1. Ra5ThAu2Hg2 (P4/mmm): PBEsol heat of formation -0.4 eV atom⁻¹
2. CuP2Se (C2/m): r2SCAN heat of formation -0.1 eV atom⁻¹